## monoclinic HfO2 (space group P21/c), F on O's site next to S on O's site, charge 0, spin 1/2, on the O site with 3 Hf at a mean 2.08 Å and the O site with 3 Hf at a mean 2.08 Å, about C1 symmetry, nucleus: Hf with 6 O at 2.03 to 2.32 Å and 1 S at 2.40 Å, 4.45 Å from the atom with the most spin
DD-PBE0 on HSE06 geometries results
remark: hardly checked against measurements for such a metal; this charge is never the stable one; the orbital term is left out, and may be large; the isotropic part lacks core polarization
¹⁷⁷Hf isotropic hyperfine parameter a_iso: 10.9 MHz
¹⁷⁷Hf dipolar HFC A_dip (A∥ = A_iso + 2A_dip): 0.50 MHz